Computed values

r²SCAN predicts that NbPS (space group Immm) has a Nb-site Vzz of -6.45 ×10²¹ V/m², a niobium electric field gradient (EFG) asymmetry parameter of 0.63, an absolute value of the nuclear quadrupole coupling constant of niobium of 49.9 MHz, a maximum niobium nuclear quadrupole resonance (NQR) frequency of 8.04 MHz, a P-site Vzz of 7.71 ×10²¹ V/m² and a phosphorus electric field gradient (EFG) asymmetry parameter of 0.07. r²SCAN predicts that Ni3Pt4Ga2 (space group C2/m) has a Ga-site Vzz of -2.40 ×10²¹ V/m², a gallium electric field gradient (EFG) asymmetry parameter of 0.84, an absolute value of the nuclear quadrupole coupling constant of gallium of 9.93 MHz and a maximum gallium nuclear quadrupole resonance (NQR) frequency of 5.52 MHz. r²SCAN predicts that Na3La9O3(BO3)8 (space group P-62m) has a Na-site Vzz of -0.73 ×10²¹ V/m², a sodium electric field gradient (EFG) asymmetry parameter of 0.70, an absolute value of the nuclear quadrupole coupling constant of sodium of 1.83 MHz and a maximum sodium nuclear quadrupole resonance (NQR) frequency of 0.985 MHz. r²SCAN gives Ba5Pd2Ag (space group I4/mcm) a Pd-site Vzz of -6.62 ×10²¹ V/m², a palladium electric field gradient (EFG) asymmetry parameter of 0.35, an absolute value of the nuclear quadrupole coupling constant of palladium of 106 MHz, a maximum palladium nuclear quadrupole resonance (NQR) frequency of 31.0 MHz, an Ag-site Vzz of -5.90 ×10²¹ V/m² and a silver electric field gradient (EFG) asymmetry parameter of 0.00. r²SCAN predicts that Ca2Pd3ZnSn4 (space group P-4m2) has a Ca-site Vzz of 1.16 ×10²¹ V/m², a calcium electric field gradient (EFG) asymmetry parameter of 0.28, an absolute value of the nuclear quadrupole coupling constant of calcium of 1.14 MHz, a maximum calcium nuclear quadrupole resonance (NQR) frequency of 0.243 MHz, a Zn-site Vzz of -1.04 ×10²¹ V/m² and a zinc electric field gradient (EFG) asymmetry parameter of 0.00. r2SCAN+U+rVV10 gives Cr3SeI4Cl3 (space group P3m1) a Cl-site Vzz of -13.3 ×10²¹ V/m², a chlorine electric field gradient (EFG) asymmetry parameter of 0.25, an absolute value of the nuclear quadrupole coupling constant of chlorine of 26.2 MHz and a maximum chlorine nuclear quadrupole resonance (NQR) frequency of 13.2 MHz. r²SCAN predicts that ScVRh2Sb2 (space group Pmn2_1) has a Sc-site Vzz of 0.96 ×10²¹ V/m², a scandium electric field gradient (EFG) asymmetry parameter of 0.24, an absolute value of the nuclear quadrupole coupling constant of scandium of 5.11 MHz, a maximum scandium nuclear quadrupole resonance (NQR) frequency of 1.09 MHz, a V-site Vzz of -1.20 ×10²¹ V/m² and a vanadium electric field gradient (EFG) asymmetry parameter of 0.14. r²SCAN predicts that BaYb2Si3O10 (space group P21/m) has a Ba-site Vzz of 10.5 ×10²¹ V/m², a barium electric field gradient (EFG) asymmetry parameter of 0.33, an absolute value of the nuclear quadrupole coupling constant of barium of 60.1 MHz and a maximum barium nuclear quadrupole resonance (NQR) frequency of 30.6 MHz. r²SCAN predicts that RbNa2Cu3As2 (space group R-3m) has an As-site Vzz of 1.30 ×10²¹ V/m², an arsenic electric field gradient (EFG) asymmetry parameter of 0.00, an absolute value of the nuclear quadrupole coupling constant of arsenic of 9.74 MHz and a maximum arsenic nuclear quadrupole resonance (NQR) frequency of 4.87 MHz. r²SCAN gives Ba2GaSn2 (space group C2/m) a Ga-site Vzz of -1.22 ×10²¹ V/m², a gallium electric field gradient (EFG) asymmetry parameter of 0.97, an absolute value of the nuclear quadrupole coupling constant of gallium of 5.04 MHz and a maximum gallium nuclear quadrupole resonance (NQR) frequency of 2.89 MHz. r2SCAN+U gives CoFeRhO4 (space group P4122) a Rh-site Vzz of -0.87 ×10²¹ V/m² and a rhodium electric field gradient (EFG) asymmetry parameter of 0.41. r²SCAN gives α-ThSi2-type lanthanum digermanide (space group I4_1/amd) a La-site Vzz of 3.00 ×10²¹ V/m², a lanthanum electric field gradient (EFG) asymmetry parameter of 0.00, an absolute value of the nuclear quadrupole coupling constant of lanthanum of 14.9 MHz, a maximum lanthanum nuclear quadrupole resonance (NQR) frequency of 3.20 MHz, a Ge-site Vzz of -10.5 ×10²¹ V/m² and a germanium electric field gradient (EFG) asymmetry parameter of 0.06. r²SCAN predicts that Y6Mg23Sb (space group Fm-3m) has a Sb-site Vzz of 0.00 ×10²¹ V/m². r2SCAN+rVV10 gives C11H16BrClNOPt (space group P-1) a N-site Vzz of -5.05 ×10²¹ V/m², a nitrogen electric field gradient (EFG) asymmetry parameter of 0.21, an absolute value of the nuclear quadrupole coupling constant of nitrogen of 2.50 MHz, a maximum nitrogen nuclear quadrupole resonance (NQR) frequency of 2.01 MHz, an O-site Vzz of 16.1 ×10²¹ V/m² and an oxygen electric field gradient (EFG) asymmetry parameter of 0.60. r²SCAN gives Ag8Ga2Al3 (space group C2/m) a Ga-site Vzz of -3.28 ×10²¹ V/m², a gallium electric field gradient (EFG) asymmetry parameter of 0.15, an absolute value of the nuclear quadrupole coupling constant of gallium of 13.5 MHz and a maximum gallium nuclear quadrupole resonance (NQR) frequency of 6.80 MHz. r²SCAN predicts that Ba2RuO2Se2 (space group C2/m) has a Ba-site Vzz of 4.23 ×10²¹ V/m², a barium electric field gradient (EFG) asymmetry parameter of 0.80, an absolute value of the nuclear quadrupole coupling constant of barium of 24.1 MHz, a maximum barium nuclear quadrupole resonance (NQR) frequency of 13.3 MHz, a Ru-site Vzz of -6.20 ×10²¹ V/m² and a ruthenium electric field gradient (EFG) asymmetry parameter of 0.19. r²SCAN gives Sc4SiTe3 (space group P2/c) a Si-site Vzz of 0.45 ×10²¹ V/m² and a silicon electric field gradient (EFG) asymmetry parameter of 0.22. r²SCAN gives NbCoNi (space group Cmcm) a Nb-site Vzz of 1.01 ×10²¹ V/m², a niobium electric field gradient (EFG) asymmetry parameter of 0.79, an absolute value of the nuclear quadrupole coupling constant of niobium of 7.82 MHz, a maximum niobium nuclear quadrupole resonance (NQR) frequency of 1.23 MHz, a Co-site Vzz of -0.94 ×10²¹ V/m² and a cobalt electric field gradient (EFG) asymmetry parameter of 0.41. r2SCAN+rVV10 predicts that K3Sr2US6 (space group C2/m) has a Sr-site Vzz of 3.20 ×10²¹ V/m², a strontium electric field gradient (EFG) asymmetry parameter of 0.02, an absolute value of the nuclear quadrupole coupling constant of strontium of 23.6 MHz and a maximum strontium nuclear quadrupole resonance (NQR) frequency of 3.93 MHz. r2SCAN+rVV10 gives YAg5Te4 (space group Immm) an Y-site Vzz of -1.60 ×10²¹ V/m² and an yttrium electric field gradient (EFG) asymmetry parameter of 0.93. r2SCAN+rVV10 gives In3SnBi2 (space group C2/c) a Sn-site Vzz of -10.1 ×10²¹ V/m², a tin electric field gradient (EFG) asymmetry parameter of 0.05, a Bi-site Vzz of -21.9 ×10²¹ V/m², a bismuth electric field gradient (EFG) asymmetry parameter of 0.80, an absolute value of the nuclear quadrupole coupling constant of bismuth of 223 MHz and a maximum bismuth nuclear quadrupole resonance (NQR) frequency of 35.2 MHz. r²SCAN gives SrRhZn11 (space group C2/m) a Sr-site Vzz of -4.81 ×10²¹ V/m², a strontium electric field gradient (EFG) asymmetry parameter of 0.74, an absolute value of the nuclear quadrupole coupling constant of strontium of 35.5 MHz and a maximum strontium nuclear quadrupole resonance (NQR) frequency of 5.65 MHz. r²SCAN gives YPdAg2 (space group I4/mmm) an Ag-site Vzz of 0.13 ×10²¹ V/m² and a silver electric field gradient (EFG) asymmetry parameter of 0.00. r2SCAN+rVV10 gives RbGeVTe3 (space group P21/m) a Rb-site Vzz of -3.13 ×10²¹ V/m², a rubidium electric field gradient (EFG) asymmetry parameter of 0.63, an absolute value of the nuclear quadrupole coupling constant of rubidium of 10.1 MHz, a maximum rubidium nuclear quadrupole resonance (NQR) frequency of 5.38 MHz, a Ge-site Vzz of -7.62 ×10²¹ V/m² and a germanium electric field gradient (EFG) asymmetry parameter of 0.14. r²SCAN gives Co3NiSi4 (space group R3) a Co-site Vzz of -0.68 ×10²¹ V/m², a cobalt electric field gradient (EFG) asymmetry parameter of 0.71, an absolute value of the nuclear quadrupole coupling constant of cobalt of 6.89 MHz, a maximum cobalt nuclear quadrupole resonance (NQR) frequency of 1.40 MHz, a Ni-site Vzz of 0.71 ×10²¹ V/m² and a nickel electric field gradient (EFG) asymmetry parameter of 0.00. r²SCAN predicts that La2NSe (space group R3m) has a N-site Vzz of 0.27 ×10²¹ V/m², a nitrogen electric field gradient (EFG) asymmetry parameter of 0.00, an absolute value of the nuclear quadrupole coupling constant of nitrogen of 0.135 MHz, a maximum nitrogen nuclear quadrupole resonance (NQR) frequency of 0.101 MHz, a Se-site Vzz of 3.43 ×10²¹ V/m² and a selenium electric field gradient (EFG) asymmetry parameter of 0.00. r²SCAN gives Cs3Al2H9 (space group P6_3/mmc) an Al-site Vzz of 1.12 ×10²¹ V/m², an aluminum electric field gradient (EFG) asymmetry parameter of 0.00, an absolute value of the nuclear quadrupole coupling constant of aluminum of 3.96 MHz and a maximum aluminum nuclear quadrupole resonance (NQR) frequency of 1.19 MHz. r²SCAN predicts that Y2FeB6 (space group Pbam) has a Fe-site Vzz of 5.61 ×10²¹ V/m² and an iron electric field gradient (EFG) asymmetry parameter of 0.66. r2SCAN+rVV10 gives CsBe2Cl5 (space group C2) a Cs-site Vzz of -3.57 ×10²¹ V/m², a cesium electric field gradient (EFG) asymmetry parameter of 0.84, an absolute value of the nuclear quadrupole coupling constant of cesium of 0.296 MHz, a maximum cesium nuclear quadrupole resonance (NQR) frequency of 0.059 MHz, a Be-site Vzz of -0.28 ×10²¹ V/m² and a beryllium electric field gradient (EFG) asymmetry parameter of 0.30. r²SCAN gives Li2CaRuF8 (space group Cmmm) a Li-site Vzz of 0.059 ×10²¹ V/m², a lithium electric field gradient (EFG) asymmetry parameter of 0.41, an absolute value of the nuclear quadrupole coupling constant of lithium of 0.057 MHz, a maximum lithium nuclear quadrupole resonance (NQR) frequency of 0.029 MHz, a Ca-site Vzz of 5.45 ×10²¹ V/m² and a calcium electric field gradient (EFG) asymmetry parameter of 0.92. r2SCAN+rVV10 gives rubidium germanium iodide (space group P2_12_12_1) a Rb-site Vzz of 1.76 ×10²¹ V/m², a rubidium electric field gradient (EFG) asymmetry parameter of 0.70, an absolute value of the nuclear quadrupole coupling constant of rubidium of 5.67 MHz, a maximum rubidium nuclear quadrupole resonance (NQR) frequency of 3.06 MHz, a Ge-site Vzz of -2.12 ×10²¹ V/m² and a germanium electric field gradient (EFG) asymmetry parameter of 0.38. r²SCAN predicts that Sr3Ga2P4 (space group C2/c) has a Ga-site Vzz of 1.57 ×10²¹ V/m², a gallium electric field gradient (EFG) asymmetry parameter of 0.72, an absolute value of the nuclear quadrupole coupling constant of gallium of 6.48 MHz and a maximum gallium nuclear quadrupole resonance (NQR) frequency of 3.51 MHz.